DFT results

## vacant O site near the boundary between non-crystalline SiO2 and non-crystalline InGaZnO4, at a depth of 0.7 Å in amorphous InGaZnO4 from interface 2
HISS results
remark: one site in one model; one charge is only metastable; the glass itself may hold the carrier; the same calculation in HSE06 missed its lab check
thermodynamic charge-state transition energy (+1/0) measured from the valence band top of amorphous InGaZnO4: 3.69 eV